Computed values

compound & case & functional & remark & result \\
\hline
unpassivated Si(100) reconstructed into asymmetric dimers with p(2×2) periodicity & band of the umbrella of CH3 bonded to Si (3 modes per cell) at the reacting site after the step SiMe3(NMe2) → SiMe3* + NMe2*, computational cell 1.2 nm² in area & DFT (PBEsol) & not checked against measurements; the product may have lower forms; rough, from few k-points & infrared intensity (per cell, summed over both in-plane directions) 82 km/mol \\
amorphous SiO$_{2}$ surface model (OH coverage = 4.1 nm⁻²) & band of the antisymmetric C-H stretch of CH2 bonded to two C (mixed with the antisymmetric C-H stretch of CH2 bonded to C and Si; one mode per cell) at the reacting site after the step O-H* + Si(nPr)Cl3 → O-Si(nPr)Cl2* + HCl, computational cell 1.5 nm² in area & r²SCAN+rVV10 & not checked against measurements; one small patch, and a learned potential made the glass; the product may have lower forms & infrared intensity (per cell, field normal to the surface) 3.8 km/mol \\